DFT results

We ran r2SCAN+U on SrNiTeO6 (space group P6322) and found that its volume per atom is 13 Å³ per atom. We ran r2SCAN on Tl2Fe3O3(AsO4)2 (space group C2, no. 5) (remark: the magnetic order is undecided) and found that its magnetic moment per atom is 0.0 μB/atom. When NaLiSiF6 (space group P321, no. 150) is calculated with r2SCAN, the formation energy from the elements is -3.4 eV atom⁻¹. When V3Ga2B4 (space group P-3m1, no. 164) is calculated with PBE, the magnetic moment per atom is 0.0 μB/atom. When cupric nitrate (Cu(NO3)2) (space group P-1, no. 2) is calculated with r2SCAN+rVV10, the max. atomic moment is 0.65 μ_B, the magnetisation μ0M is 0.00 T and the energy advantage of parallel spin alignment over the best alternative arrangement is -29 meV per magnetic atom. When LiBr (space group R-3m) is calculated with r2SCAN+D4, the magnetic moment per atom is 0.0 μB/atom. When Li2Be5H12 (space group C2, no. 5) is calculated with PBE, the volume per atom is 8 Å³ per atom. We ran PBE on VFeB (space group P-62m, no. 189) and found that its formation energy from the elements is -0.6 eV atom⁻¹.